Simulation summary

Y3VCo8 (R-3m) was studied in DFT-r2SCAN, where its largest atomic moment equals 1.99 μB, its magnetisation equals 0.00 T and its size of the spin polarisation at Fermi level equals 0.00 %. MnPt4Cu3 (R-3m) was studied in DFT-r2SCAN, where its largest atomic moment equals 4.07 μB, its magnetisation equals 0.00 T, its size of the spin polarisation at Fermi level equals 0.00 % and its lead of parallel spins over the best other order equals -44 meV per magnetic atom. Ag8Cu8Zn8RhSn7Se32 (C2) was studied in r2SCAN+rVV10, where its largest atomic moment equals 0.36 μB, its magnetisation equals 0.00 T, its size of the spin polarisation at Fermi level equals 0.00 % and its lead of parallel spins over the best other order equals -11 meV per magnetic atom. Bi7FeSb24S48 (P1) was studied in r2SCAN+rVV10 (remark: the magnetic order is undecided), where its largest atomic moment equals 3.64 μB, its magnetisation equals 0.03 T and its lead of parallel spins over the best other order equals 0.0 meV per magnetic atom. LiMg24Ni7O32 (P4/mmm) was studied in r2SCAN+U, where its largest atomic moment equals 1.65 μB, its magnetisation equals 0.02 T and its lead of parallel spins over the best other order equals -64 meV per magnetic atom. Within DFT-r2SCAN, Zr6ZnN (R-3) (remark: the magnetic order is undecided) is found to have a largest atomic moment of 0.07 μB, a magnetisation of 0.09 T, a size of the spin polarisation at Fermi level of 9 % and a lead of parallel spins over the best other order of 3 meV per magnetic atom. FeGa2Al6 (I4/mmm) was studied in DFT-r2SCAN, where its largest atomic moment equals 1.38 μB, its magnetisation equals 0.00 T, its size of the spin polarisation at Fermi level equals 0.00 % and its lead of parallel spins over the best other order equals -65 meV per magnetic atom. Fe2Co3Al (Cmmm) was studied in DFT-r2SCAN, where its largest atomic moment equals 3.02 μB, its magnetisation equals 1.70 T, its size of the spin polarisation at Fermi level equals 97 % and its lead of parallel spins over the best other order equals 178 meV per magnetic atom. Within DFT-HSE06, Zr11VO24 (P1) (remark: the magnetic order is undecided) is found to have a largest atomic moment of 0.74 μB, a magnetisation of 0.03 T and a lead of parallel spins over the best other order of 0.0 meV per magnetic atom. MnV2O5 (Cmcm) was studied in r2SCAN+rVV10, where its largest atomic moment equals 3.69 μB, its magnetisation equals 0.00 T and its lead of parallel spins over the best other order equals -13 meV per magnetic atom. Within r2SCAN+rVV10, (NO2)8Mo(AsF6)7F6 (P-1) (remark: the magnetic order is undecided) is found to have a largest atomic moment of 0.48 μB, a magnetisation of 0.01 T and a lead of parallel spins over the best other order of 0.0 meV per magnetic atom. Sc7CrHf16N16 (Fmmm) was studied in DFT-r2SCAN, where its largest atomic moment equals 2.56 μB, its magnetisation equals 0.00 T, its size of the spin polarisation at Fermi level equals 0.00 % and its lead of parallel spins over the best other order equals -27 meV per magnetic atom. SiB6 (R-3m) was studied in DFT-r2SCAN, where its largest atomic moment equals 0.09 μB, its magnetisation equals 0.10 T and its size of the spin polarisation at Fermi level equals 18 %. ScNi12Sn3 (P4/mmm) was studied in DFT-r2SCAN (remark: the magnetic order is undecided), where its largest atomic moment equals 0.34 μB, its magnetisation equals 0.06 T, its size of the spin polarisation at Fermi level equals 51 % and its lead of parallel spins over the best other order equals 0.0 meV per magnetic atom. Mn2Co3Si (P6_3/mmc) was studied in DFT-r2SCAN, where its largest atomic moment equals 3.73 μB, its magnetisation equals 1.99 T, its size of the spin polarisation at Fermi level equals 48 % and its lead of parallel spins over the best other order equals 53.1 meV per magnetic atom. Ce3Cu4Si4 (Immm) was studied in DFT-r2SCAN (remark: the magnetic order is undecided), where its largest atomic moment equals 0.86 μB, its magnetisation equals 0.00 T, its size of the spin polarisation at Fermi level equals 0.00 % and its lead of parallel spins over the best other order equals -3 meV per magnetic atom.